formula  symmetry  system  functional  remark  result
benzaldehyde adsorbed on TiN(111), with a full layer of NH in the places of the next N  -  molecularly adsorbed at 1.08 per nm²  vdW-DF2  not checked against measurements; an idealized termination  adsorbate binding energy E_b (more negative = stronger binding) -0.61 eV
isolated system of one neutral boron atom and one neutral lutetium atom  -  lowest state identified, atoms colliding head-on, vs. initial relative kinetic energy  scalar-relativistic r²SCAN  not checked against measurements  minimum interatomic separation R_min in a collision at 1 eV 1.631 angstrom; minimum interatomic separation R_min in a collision at 3 eV 1.495 angstrom; minimum interatomic separation R_min in a collision at 10 eV 1.270 angstrom; minimum interatomic separation R_min in a collision at 30 eV 1.048 angstrom; minimum interatomic separation R_min in a collision at 100 eV 0.815 angstrom; minimum interatomic separation R_min in a collision at 300 eV 0.606 angstrom
adsorbate-free Mo (110) facet  -  N atom (in C8H24N4Ta; bonded to 2 C and Ta, and to Mo of the surface; one of 3 alike) of the adsorbed product of the step Ta(NMe2)5 → Ta(NMe2)4* + NMe2*, adsorbed at a surface density of 0.89 × 10¹⁴ per cm²  PBEsol ΔSCF on r²SCAN+rVV10 geometries  its lab check passed, but had no case like this; the product may have lower forms  nitrogen 1s electron binding energy below the Fermi level after calibration against a single experimental peak 399.32 eV
Ir  #225  free-standing (111) slab, 1.78 nm thick,, 8 atomic planes, ordered array of 7.8 O adatoms per nm² on the upper surface  RPBE on rescaled r²SCAN geometries  not checked against measurements  energy of adsorption per oxygen atom from 1/2 O2, negative when bound, neglecting zero-point vibrations -1.30 eV
amorphous mixed oxide of indium, gallium and zinc in the atomic proportions 3:1:1  -  In atom (bonded to 5 O at 2.05 to 2.31 Å) (the higher in coupling of 2 such), quenched, defect-free, sample ID 2  HSE06 on r²SCAN geometries  such values missed their lab check, which had only other elements; a learned potential made the glass  C_Q (e²qQ/h) of ¹¹⁵In -168 MHz
(101) surface of α-cristobalite SiO2 with a single-silanol density of 4.9 nm⁻²  -  O atom (in C5H13O2Si; bonded to C and Si; accepting an H bond from O; one of 2 alike) of the adsorbed product of the step O-H* + Si(nPr)(OMe)3 → O-Si(nPr)(OMe)2* + MeOH, adsorbed at a surface density of 0.61 × 10¹⁴ per cm²  r²SCAN+rVV10  the product may have lower forms  O-C bond distance 1.43 angstrom; O-Si bond distance 1.64 angstrom; length of the hydrogen bond accepted from oxygen, measured between H and the acceptor 1.86 angstrom; height along the surface normal, measured from the adsorbate-free slab's topmost heavy atom 1.4 angstrom
clean Si(001)-2x1  -  reaction PH3(g) → PH2* + H* (dissociative adsorption) at the two atoms of one dimer (bare Si and bare Si), 2.36 nm² supercell  transition-state theory on rev-vdW-DF2//r²SCAN+rVV10  r2SCAN+rVV10 missed its lab check on barriers  log k (base 10, s⁻¹) referenced to the adsorbed state, T = 1000 °C 10.1
CHOH* dissociation into HCO* and H* on the Si-terminated C49-TiSi2(021) surface (a < c < b)  -  -  harmonic transition-state theory on r²SCAN+rVV10//rev-vdW-DF2  the same calculation in rev-vdW-DF2 missed its lab check on barriers  log10 of the forward rate coefficient in s⁻¹ at 200 °C 10.2; log10 of the forward rate coefficient in s⁻¹ at 300 °C 10.7; log10 of the forward rate coefficient in s⁻¹ at 400 °C 11.1; log10 of the backward rate constant in site⁻¹ s⁻¹ at 300 °C and unit coverages 3.4
surface reaction CH2CC(ads) + O(ads) → CHCC(ads) + OH(ads) on Ru(0001)  -  -  RPBE//rev-vdW-DF2  -  energy barrier measured from the isolated adsorbed reactants 1.74 eV
one added water molecule (whole or as two hydroxyls) in amorphous In-Zn oxide (In:Zn = 1:1)  -  at a site beside a void where it rests at charge 0 as two hydroxyls, with O bonded to Zn at 1.95 Å, Zn at 2.12 Å, In at 2.15 Å, and O bonded to Zn at 2.01 Å, Zn at 2.14 Å, Zn at 2.23 Å, Fermi level at the conduction band minimum, against water vapour  HSE06 (relaxed in HSE06)  a learned potential made the glass; not checked against measurements, and a related check on crystals missed; without dispersion; one site in one model; includes a lasting rearrangement of the glass  E^f (q = 0) -0.61 eV
4H-CSi  #186  missing carbon atom neighboring fluorine incorporated on the carbon sublattice, 4H polytype, charge +2, spin 1/2, on the quasi-cubic site of C and the quasi-cubic site of C, about C1 symmetry, nucleus: C with 4 Si at 1.86 to 1.90 Å, 4.85 Å from the atom with the most spin  HSE06  -  A_iso(¹³C) 26.2 MHz; ¹³C anisotropic hyperfine parameter b (A∥ = a + 2b) 4.84 MHz; local spin population from Voronoi analysis 0.050 electrons; s contribution to the site's PAW-sphere spin magnetisation 0.004 electrons; p-projected spin magnetization within the atom's PAW sphere 0.025 electrons
Cl2/rutile SnO2(110), hydroxylated (terminal OH: 4.7 nm⁻², bridging OH: 4.7 nm⁻²)  -  molecularly adsorbed at 0.78 per nm²  r²SCAN+rVV10  -  net QTAIM charge of the adsorbate -0.08 e; change in vacuum level on adsorption 0.23 eV